Computed values

Mn5Ge (space group P-3m1) | HSE06 hybrid DFT | mean atomic volume: 16.7 Å³ per atom